DFT results

mBEEF run on ScNi4Cu in F-43m, at 2 GPa finished: density of states within about 0.2 eV of the Fermi energy = 0.927 states/eV per atom
DFT-PBEsol run on tantalum boride (Ta3B2) in P4/mbm, #127 finished: density of states within about 0.2 eV of the Fermi energy = 0.276 states/eV per atom, VRH shear modulus G = 197.3 GPa, isotropic Young's modulus in the Voigt–Reuss–Hill (VRH) scheme = 478.8 GPa, elastic stiffness constant C11 = 564.1 GPa, elastic stiffness constant C12 = 121.3 GPa, elastic stiffness constant C13 = 160.8 GPa
DFT-PBEsol run on LaGa3Al2 in P-3m1 finished: density of states within about 0.2 eV of the Fermi energy = 0.301 states/eV per atom, VRH shear modulus G = 40.10 GPa, isotropic Young's modulus in the Voigt–Reuss–Hill (VRH) scheme = 101.7 GPa, elastic stiffness constant C11 = 128.7 GPa, elastic stiffness constant C12 = 60.32 GPa, elastic stiffness constant C13 = 40.06 GPa
r²SCAN+rVV10 run on Sc4Co intermetallic in I4/m, #87, (100) in-plane biaxial strain of +1% finished: density of states within about 0.2 eV of the Fermi energy = 1.105 states/eV per atom
DFT-PBEsol run on CoNiGe2Si2 in R-3m, #166 finished: density of states within about 0.2 eV of the Fermi energy = 0.203 states/eV per atom, VRH shear modulus G = 59.78 GPa, isotropic Young's modulus in the Voigt–Reuss–Hill (VRH) scheme = 158.7 GPa, elastic stiffness constant C11 = 244.4 GPa, elastic stiffness constant C12 = 111.2 GPa, elastic stiffness constant C13 = 106.5 GPa
DFT (LDA) run on RbNiH in Cmcm finished: density of states within about 0.2 eV of the Fermi energy = 0.464 states/eV per atom, spin polarization ratio near the Fermi energy = -28.97 %, largest on-site spin moment = 0.132 μB
WC run on CaNi2InZn2 intermetallic in P-3m1, #164, lattice parameters set to CaNi2AgZn2 values finished: density of states within about 0.2 eV of the Fermi energy = 0.411 states/eV per atom
optB88-vdW run on NbTe (niobium monotelluride) in P-6m2, #187 finished: density of states within about 0.2 eV of the Fermi energy = 0.766 states/eV per atom, avg. Fermi velocity v_F = 4.065 10⁵ m/s